According to GGA-PBEsol, Ir3PtSn8 intermetallic [Pm-3m, No. 221] has a Voigt–Reuss–Hill shear modulus of 39.22 GPa, a Young's modulus (Voigt–Reuss–Hill average) of 106.7 GPa, a max. Γ phonon freq. (computed cell) of 178.7 cm^-1, a νH of 0.360, a polycrystalline longitudinal sound velocity of 4.018 km/s and a polycrystalline transverse sound velocity of 1.881 km/s.
At the GGA-PBEsol level, Cu2Ga2Se3S [C2, No. 5] (at 2 gigapascals) shows a min. optical phonon freq. at Γ (imag. as negative) of 62.09 cm^-1.